Computed values

Au1 Cl4 Pd1 Rb1 in P1̄
functional: DFT (r2SCAN)
energy of formation: -0.99 eV/atom

As2 Cr1 Ti1 in P6̄m2
functional: DFT-PBEsol
density: 6.43 g/cm³
states at Fermi level: 0.44 per eV per atom

B4 Cd5 Ti1 V2 in P6̄m2
functional: DFT (r2SCAN)
density: 7.55 g/cm³
cohesive energy: 4.13 eV/atom
states at Fermi level: 0.31 per eV per atom

N1 O2 Ta1 Zn1 in Cc
functional: hybrid DFT (HSE06)
volume: 11.2 Å³/atom

Cl2 Pd1 in R3̄
functional: r2SCAN+rVV10
density: 3.82 g/cm³
energy above competing phases: 48 meV/atom
cohesive energy: 3.00 eV/atom
lab value: Cl2 Pd1 (phase not stated): density = 4.08 g/cm³ (291 K), cohesive energy = 2.83 eV per atom (heats of formation)

ordered Lu₂W₁.₅Mo₁.₅O₁₂ in C2
functional: DFT (r2SCAN)
theoretical least direct gap: 3.70 eV

ordered Na₀.₅Li₀.₅BeAs in P4/nmm
functional: hybrid DFT (HSE06)
theoretical band gap: 1.77 eV

BaLaAlTiO6 in F-43m
functional: DFT (r2SCAN)
net moment: 0.00 μB/atom